DFT results

## amorphous In-Zn oxide (In:Zn = 1:2), O atom (bonded to 2 In and 2 Zn; 3.35 Å from the defect) at an O vacancy (charge 0; the missing O was bonded to 2 In and 1 Zn; nearest metals In at 1.6 Å, Zn at 1.6 Å, In at 2.1 Å, Zn at 2.9 Å and Zn at 3.2 Å)
r2SCAN results
remark: such values missed their lab check; a learned potential made the glass
¹⁷O quadrupole coupling constant (C_Q): -3.58 MHz
ηQ: 0.17

## amorphous Ga2O3, O atom (bonded to 3 Ga; 3.21 Å from the defect) at interstitial H (charge +1; as a hydroxyl; nearest metals Ga at 2.4 Å, Ga at 2.7 Å, Ga at 3.1 Å, Ga at 3.3 Å and Ga at 3.3 Å)
r2SCAN results
remark: such values missed their lab check; a learned potential made the glass
¹⁷O quadrupole coupling constant (C_Q): 6.79 MHz
ηQ: 0.24

## amorphous In-Ga-Zn-O (In:Ga:Zn = 2:3:1), O atom (bonded to 1 In and 2 Ga; 3.37 Å from the defect) at interstitial H (charge -1; as H on metal; nearest metals Ga at 1.9 Å, In at 1.9 Å, Ga at 3.0 Å, Ga at 3.2 Å and Ga at 3.3 Å)
LAK on r²SCAN geometries results
remark: such values missed their lab check; a learned potential made the glass; usually not the lowest form at this charge
¹⁷O quadrupole coupling constant (C_Q): 5.03 MHz

## amorphous In-Ga-Zn-O (In:Ga:Zn = 1:1:4), O atom (bonded to 2 In and 2 Zn; 2.89 Å from the defect) at an O vacancy with one H 3.0 Å away (charge -1; as H on metal; the missing O was bonded to 1 In and 2 Zn; the metals nearest to the vacant site are In at 1.5 Å, Zn at 1.7 Å, Zn at 2.6 Å, Ga at 3.1 Å and Zn at 3.1 Å)
LAK on r²SCAN geometries results
remark: such values missed their lab check; a learned potential made the glass; metals trap two of the electrons, and in HSE06 such forms are almost never as stable as charge +1
¹⁷O quadrupole coupling constant (C_Q): -2.87 MHz

## a-InGaO (In:Ga = 1:2), O atom (bonded to 1 In and 2 Ga; 3.63 Å from the defect) at interstitial H (charge +1; as a hydroxyl; nearest metals Ga at 2.5 Å, Ga at 2.7 Å, Ga at 2.7 Å, In at 2.7 Å and Ga at 3.3 Å)
LAK on r²SCAN geometries results
remark: such values missed their lab check; a learned potential made the glass
¹⁷O quadrupole coupling constant (C_Q): 3.95 MHz

## amorphous InGaZnO4 (cooled at 3 K/ps), O atom (bonded to 2 Ga and 1 Zn; 2.90 Å from the defect) at an O vacancy with one H 3.6 Å away (charge -1; as H on metal; the missing O was bonded to 2 In and 1 Zn; the metals nearest to the vacant site are Zn at 1.4 Å, Ga at 1.5 Å, In at 2.4 Å, Zn at 2.9 Å and Zn at 3.5 Å)
LAK on r²SCAN geometries results
remark: such values missed their lab check; a learned potential made the glass; metals trap two of the electrons, and in HSE06 such forms are almost never as stable as charge +1
¹⁷O quadrupole coupling constant (C_Q): 3.64 MHz

## a-InGaO (In:Ga = 1:1), O atom (bonded to 1 In and 2 Ga; 2.56 Å from the defect) at an O vacancy with one H 4.3 Å away (charge -1; as H on metal; the missing O was bonded to 1 In and 2 Ga; the metals nearest to the vacant site are Ga at 1.6 Å, Ga at 1.7 Å, In at 1.8 Å, Ga at 2.7 Å and Ga at 4.2 Å)
r2SCAN results
remark: such values missed their lab check; a learned potential made the glass; metals trap two of the electrons, and in HSE06 such forms are almost never as stable as charge +1
¹⁷O quadrupole coupling constant (C_Q): 6.18 MHz
ηQ: 0.15

## amorphous In-Ga-Zn oxide (In:Ga:Zn = 2:1:3), O atom (bonded to 1 In and 3 Zn; 3.29 Å from the defect) at an O vacancy holding one H (charge +1; as H on metal; the missing O was bonded to 4 In; nearest metals In at 2.1 Å, In at 2.2 Å, In at 2.4 Å, In at 2.7 Å and Zn at 3.0 Å)
HSE06 on r²SCAN geometries results
remark: such values missed their lab check; a learned potential made the glass
¹⁷O quadrupole coupling constant (C_Q): -4.01 MHz

## amorphous In-Ga-Zn-O (In:Ga:Zn = 1:2:1), O atom (bonded to 2 In, 1 Ga and 1 Zn; 3.90 Å from the defect) at interstitial H (charge -1; as a hydroxyl; nearest metals Zn at 2.5 Å, Zn at 2.5 Å, Ga at 2.6 Å, Ga at 2.6 Å and Ga at 2.9 Å)
r2SCAN results
remark: such values missed their lab check; a learned potential made the glass; metals trap two of the electrons, and in HSE06 such forms are almost never as stable as charge +1; includes a lasting rearrangement of the glass
¹⁷O quadrupole coupling constant (C_Q): 3.25 MHz
ηQ: 0.66

## amorphous In-Ga-Zn-O (In:Ga:Zn = 10:1:1), O atom (bonded to 3 In; to 4 In without the defect; 3.42 Å from the defect) at interstitial H (charge +1; as a hydroxyl; nearest metals In at 2.7 Å, In at 2.7 Å, In at 2.9 Å, Zn at 3.1 Å and In at 3.1 Å)
LAK on r²SCAN geometries results
remark: such values missed their lab check; a learned potential made the glass
¹⁷O quadrupole coupling constant (C_Q): 5.16 MHz

## a-InGaO (In:Ga = 1:5), O atom (bonded to 3 Ga at 1.84 to 1.97 Å), defect-free, quenched sample 8
LAK on r²SCAN geometries results
remark: such values missed their lab check; a learned potential made the glass
¹⁷O quadrupole coupling constant (C_Q): 6.66 MHz

## a-GaZnO (Ga:Zn = 2:1), O atom (bonded to 1 Ga and 3 Zn; 2.87 Å from the defect) at interstitial H (charge -1; as H on metal; nearest metals Ga at 1.6 Å, Zn at 1.8 Å, Ga at 2.9 Å, Ga at 3.2 Å and Zn at 3.2 Å)
LAK on r²SCAN geometries results
remark: such values missed their lab check; a learned potential made the glass; usually not the lowest form at this charge
¹⁷O quadrupole coupling constant (C_Q): 3.21 MHz

## amorphous In-Ga-Zn-O (In:Ga:Zn = 3:2:1), O atom (bonded to 2 In, 1 Ga and 1 Zn; 3.93 Å from the defect) at an O vacancy holding one H (charge +1; as H on metal; the missing O was bonded to 1 In, 1 Ga and 2 Zn; nearest metals In at 2.0 Å, Zn at 2.1 Å, Zn at 2.3 Å, Ga at 2.5 Å and In at 3.6 Å)
LAK on r²SCAN geometries results
remark: such values missed their lab check; a learned potential made the glass; includes a lasting rearrangement of the glass
¹⁷O quadrupole coupling constant (C_Q): -2.57 MHz

## amorphous In-Ga-Zn-O (In:Ga:Zn = 2:1:2), O atom (bonded to 2 In and 1 Zn; 3.97 Å from the defect) at interstitial H (charge +1; as a hydroxyl; nearest metals Ga at 2.4 Å, Zn at 2.4 Å, Ga at 2.9 Å, Zn at 3.0 Å and In at 3.3 Å)
r2SCAN results
remark: such values missed their lab check; a learned potential made the glass
¹⁷O quadrupole coupling constant (C_Q): 5.15 MHz
ηQ: 0.17

## amorphous In-Ga-Zn-O (In:Ga:Zn = 1:4:1), O atom (bonded to 1 In and 2 Ga at 1.85 to 2.20 Å), defect-free, quenched sample 3
LAK on r²SCAN geometries results
remark: such values missed their lab check; a learned potential made the glass
¹⁷O quadrupole coupling constant (C_Q): 5.22 MHz

## amorphous In-Ga-Zn-O (In:Ga:Zn = 5:1:3), O atom (bonded to 1 In, 1 Ga and 2 Zn; 3.21 Å from the defect) at an O vacancy holding one H (charge -1; as H on metal; the missing O was bonded to 2 In and 2 Zn; nearest metals In at 1.7 Å, In at 2.0 Å, Zn at 2.3 Å, Zn at 2.9 Å and Ga at 3.6 Å)
LAK on r²SCAN geometries results
remark: such values missed their lab check; a learned potential made the glass; it may ionize in a larger cell; metals trap two of the electrons, and in HSE06 such forms are almost never as stable as charge +1
¹⁷O quadrupole coupling constant (C_Q): -3.34 MHz